DFT results

* KLi2Sb (Fm-3m): HSE12 lowest ω_opt(Γ) (< 0 if imaginary) 125.2 1/cm
* Mg4GeS2O3 (Cm): HSE12s computed band gap E_g 2.97 eV
* Mo5Ti (C2/m, #12): r2SCAN lattice parameter a 9.442 angstrom, cell length b 4.454 angstrom, c lattice constant 5.434 angstrom, D_calc 9.362 g/cm^3, mean distance to the closest neighbouring atom 2.702 angstrom, β (conventional cell) 125.0 °
* KSbZn (P6_3/mmc, #194): r2SCAN lowest ω_opt(Γ) (< 0 if imaginary) 39.01 1/cm, average lattice thermal conductivity at 300 K 3.431 W/mK, lattice thermal conductivity κ_L along c at 300 K 0.932 W/mK, κ_l,avg (300 K, no isotope scattering) 3.501 W/mK
* InNSn3 (Pm-3m, #221): HISS lowest ω_opt(Γ) (< 0 if imaginary) -265.5 1/cm
* Mg2OS (Pmmn, #59): mBJ computed band gap E_g 4.79 eV
* ordered ZnS0.6Te0.2Se0.2 (P1, #1): SOGGA11 CBM effective mass 0.14 mₑ
* KNaO4Zn3 (Cm, #8): PBEsol E_f -1.43 eV per atom
* Ga7Sb5As2 (R3m): r2SCAN D_calc 5.458 g/cm^3, mean distance to the closest neighbouring atom 2.571 angstrom, lattice parameter a 4.251 angstrom, c lattice constant 72.73 angstrom, mean bond length between the Sb site and its 4 nearest neighbours 2.629 angstrom
* La2MgSr (Pmm2, #25): HSE06 average DOS within approximately ±0.2 eV of the Fermi level 1.069 states/eV per atom, average Fermi velocity 3.089 10⁵ m/s, polycrystalline shear modulus in the Voigt-Reuss-Hill approximation 9.99 GPa, aggregate Young's modulus Y (VRH) 25.61 GPa, Poisson's ratio (Voigt–Reuss–Hill average) 0.282, aggregate compressional wave velocity V_P 2.783 km/s
* MgO (P4_2/mnm, #136): r2SCAN static relative permittivity 5.4; vs observed: MgO (phase not stated): static permittivity 9.7 (single crystal, 77 K)
* ordered LiIn0.5Ga0.5Te2 (I-4, #82): HSE06 computed band gap E_g 2.41 eV
* Ti6AgSn2 (P-62m): PBEsol lowest ω_opt(Γ) (< 0 if imaginary) 96.19 1/cm
* Nb2RhV (P4/mmm, #123), +4.5% biaxial strain parallel to (001): PBEsol (remark: without LO-TO splitting) highest phonon wavenumber at q = 0 (without LO–TO splitting) 264 1/cm
* AlLaSSe (Pm, #6): r2SCAN average ε_∞ 11.10, isotropically averaged refractive index n(λ → ∞) 3.331
* ordered AgZnAl0.5Ga0.5Te3 (P1, #1): PET-MAD-S 1.6 (machine-learned potential) E_f -0.45 eV per atom